DFT results

HSE06 predicts that ordered ZnGeSb₀.₅P₁.₅ in C2 has a V/N of 22.0 Å^3/atom.